First-principles data

Task: estimate the DFT (PBEsol) result for Ti2NbTa3N6 (No. 146).
Answer: electron-phonon resistivity at 300 K 20.6 micro-ohm cm

Task: estimate the DD-PBE0 result for Sr3P2 (P-3m1).
Answer: calculated Eg 1.25 eV

Task: estimate the AM05 result for LiZn2AlO4 (I-42m).
Answer: cell volume per atom 11.0 Å^3/atom

Task: estimate the HSE06 hybrid DFT result for BaSrLuAsO6 (F-43m).
Answer: calculated Eg 5.25 eV

Q: What does DFT (PBEsol) give for Sc2AgAl (No. 123)?
A: The elastic modulus C13 is 80.33 GPa, the elastic modulus C33 is 107.0 GPa, the elastic modulus C44 is 69.26 GPa, the direction-averaged Drude plasma frequency is 3.717 eV, the ħω_p,ab is 3.599 eV and the ωp ∥ c is 3.944 eV.

Q: What does DFT-LDA give for PbGe13 (No. 119)?
A: The DOS within ~0.4 eV of EF is 0.080 states/eV per atom.

Q: What does PET-OMat-S (machine-learned potential) give for Cd2B (No. 164)?
A: The G_Hill is 19.20 GPa, the Hill-averaged Young's modulus is 52.77 GPa, the elastic modulus C11 is 130.8 GPa, the elastic modulus C12 is 54.37 GPa, the elastic modulus C13 is 55.24 GPa and the elastic modulus C33 is 71.18 GPa.

Q: What does DFT (PBEsol) give for Co3Al2Ge2 (No. 71)?
A: The cell volume per atom is 12.6 Å^3/atom.

Q: What does TM give for In3BN2P2 (No. 115) (+1.5% isotropic strain within the (001) plane)?
A: The calculated Eg is 0.00 eV.

Task: estimate the r2SCAN meta-GGA result for Sc5YO9 (No. 157).
Answer: formation energy -3.75 eV atom⁻¹

Q: What does DFT-LDA give for AlTe (R-3m)?
A: The calculated smallest valence-to-conduction band gap at the same k-point is 1.412 eV.

Task: estimate the DFT (PBEsol) result for InAgSe2 (No. 10).
Answer: lowest q = 0 optical phonon frequency ν_opt (minus sign if imaginary) 25.32 1/cm

Q: What does rVV10 give for YHSeS (Pm)?
A: The cell volume per atom is 23.1 Å^3/atom.

Q: What does HSE06 hybrid DFT give for Hf2MoIn (No. 123) (4 GPa)?
A: The cell volume per atom is 19.5 Å^3/atom.

Q: What does HSE06 hybrid DFT give for MgYNO (No. 26)?
A: The elastic Debye temperature θD is 460.2 K.

Q: What does HSE12 give for HgGaCl (No. 156)?
A: The calculated smallest valence-to-conduction band gap at the same k-point is 2.297 eV.

Q: What does r2SCAN meta-GGA give for Cs2Ta2TeSSe4 (No. 1) (in the Cs2V2TeSSe4 lattice) (remark: without LO-TO splitting)?
A: The highest-frequency Γ mode without LO–TO splitting is 401 1/cm.

Q: What does r2SCAN+rVV10 give for SrHfCoAs2 (No. 119)?
A: The net spin moment is 0.21 μB per atom.

Q: What does DFT (PBEsol) give for CsYSe2 (R-3m) (on the lattice of CsLaSe2) (remark: without LO-TO splitting)?
A: The highest-frequency Γ mode without LO–TO splitting is 176 1/cm.

Q: What does DFT (PBEsol) give for Ru2Rh4In5Ga (I4mm) (+1% uniaxial strain along [110])?
A: The lowest q = 0 optical phonon frequency ν_opt (minus sign if imaginary) is 70.71 1/cm.

Q: What does DFT (PBEsol) give for SiGe (No. 69) (-1.5% equibiaxial strain in (001), other strain components zero)?
A: The calculated Eg is 0.00 eV.
In the lab, Si0.5Ge0.5 (alloy, amorphous) shows an optical gap of 1.43 eV (film, hydrogenated a-Si,Ge:H, about 50 at.% Ge, magnetron sputtered, Tauc plot).

Task: estimate the r2SCAN meta-GGA result for B8P5Sb3 (No. 6).
Answer: lowest q = 0 optical phonon frequency ν_opt (minus sign if imaginary) 91.71 1/cm

Task: estimate the optB88-vdW result for Cu3SbS4 (No. 215).
Answer: lowest q = 0 optical phonon frequency ν_opt (minus sign if imaginary) 67.00 1/cm

Q: What does r2SCAN+D3(BJ)-ATM give for K6OPo2 (No. 164)?
A: The lowest q = 0 optical phonon frequency ν_opt (minus sign if imaginary) is 49.95 1/cm, the average ε∞ is 4.037 and the n∞ (orientational average) is 2.009.

Q: What does SOGGA give for LaYAgZn (No. 216)?
A: The cell volume per atom is 24.1 Å^3/atom.

Q: What does DFT (PBEsol) give for Ag3Sb (No. 59) (+2.25% isotropic strain within the (010) plane) (remark: without LO-TO splitting)?
A: The highest-frequency Γ mode without LO–TO splitting is 150 1/cm.

Task: estimate the r2SCAN meta-GGA result for SrAlSnH (No. 156).
Answer: cell parameter a 4.494 Å, unit cell dimension c 5.126 Å, calculated density 4.340 g/cm^3 and average nearest-neighbour interatomic distance 2.187 Å

Q: What does rev-vdW-DF2 give for TaTiSi (No. 189)?
A: The cell volume per atom is 15.7 Å^3/atom.

Task: estimate the MACE-MPA-0 (machine-learned potential) result for TiAl3-type VPt3 (+1% isotropic strain within the (100) plane).
Answer: lowest q = 0 optical phonon frequency ν_opt (minus sign if imaginary) 91.32 1/cm

Task: estimate the SevenNet-l3i5+D3(BJ) (machine-learned potential) result for CuNbF6 (No. 225).
Answer: formation energy -2.48 eV atom⁻¹

Q: What does MACE-MPA-0 (machine-learned potential) give for KAlO2 (No. 122)?
A: The formation energy is -2.70 eV atom⁻¹.
Measurements on KAlO2 (Pbca) find a formation enthalpy of -1141 kJ/mol (298 K).

Q: What does DFT (PBEsol) give for Pt3Cu2Ge (Cmmm) (remark: without LO-TO splitting)?
A: The highest-frequency Γ mode without LO–TO splitting is 219 1/cm.